Computed values

lanthanum zirconium nickel germanide LaZrNi$_{2}$Ge$_{2}$ (P$\bar{3}$m1, trigonal), (11$\bar{2}$0) surface, 4.2 Å thick film
functional: vdW-DF-C09
D(E) averaged from about 0.2 eV below to about 0.2 eV above E$_{F}$: 0.983 states/eV per atom